When SrAuGe₃ in I4mm is calculated with SOGGA, the density of states within about 0.2 eV of the Fermi level is 0.240 states/eV per atom.